First-principles data

Crystal & Space group & Case & Theory & Remark & Result \\
\hline
AlInAsSb & R3m, #160 & (11-20) surface plane, d_slab = 6.5 Å & DFT (PBEsol) & - & ionization potential 4.94 eV \\
Sr2GeAsSb & P-1, #2 & - & PET-OMat-S (machine-learned potential) & - & energy of formation -0.74 eV per atom \\
Sn2InAlBa4As2 & Pm, #6 & - & DFT (r2SCAN) & - & shear modulus (Hill average) 16.04 GPa; Young's modulus (Hill average) 40.43 GPa; energy of mixing from Ba2AlSnAs and Ba2InSnAs in the P21/m structure 3.116 meV/atom; Poisson's ratio (Hill average) 0.261; longitudinal speed of sound in a polycrystal 3.216 km/s; transverse speed of sound in a polycrystal 1.830 km/s \\
Pt4Ca3Si2 & C2/m, #12 & gallium-for-silicon substitution, 1/6 substitution & hybrid DFT (HSE06) & - & substitution energy 0.24 eV \\
Cd5S2Te3 & Imm2, #44 & (1 0 0) surface plane, d_slab = 4.4 Å & DFT (r2SCAN) & - & surface energy 0.26 J/m² \\
RuV2Ti & F-43m, #216 & - & HSEsol & - & density of states within about 0.4 eV of the Fermi level 0.934 states/eV per atom \\
SrCuW2O8 & P-1 & - & revM11 & - & calculated gap between filled and empty levels 9.065 eV; largest spin moment on one atom 0.742 μB \\
MgBaSiS4 & P2_1/m, #11 & neutral magnesium monovacancy, 28-atom supercell, referenced to the pure elements & rVV10 & doubtful: it includes the strain energy of another functional's geometry & defect formation energy 3.81 eV \\
Ni5Pd2PtGe8 & Pm, #6 & ruthenium-for-palladium substitution (next to 6 Ge, 2 Ni and 2 Pt), 1/4 substitution & PET-OMat-S (machine-learned potential) & - & substitution energy 0.38 eV \\
NbTi2Si6 & C222, #21 & neutral interstitial hydrogen, periodic cell with 36 atoms & hybrid DFT (HSE06) & - & density of states within about 0.4 eV of the Fermi level 0.226 states/eV per atom \\
PtFeHf4 & P4/mcc, #124 & (1 0 1) surface plane, d_slab = 6.3 Å & vdW-DF3-opt2 & - & density of states within about 0.2 eV of the Fermi level 1.143 states/eV per atom \\
FeZr2Hf & Cmc2_1, #36 & - & SevenNet-0 (machine-learned potential) & - & transverse speed of sound in a polycrystal 1.268 km/s; elastic Debye temperature 158.2 K \\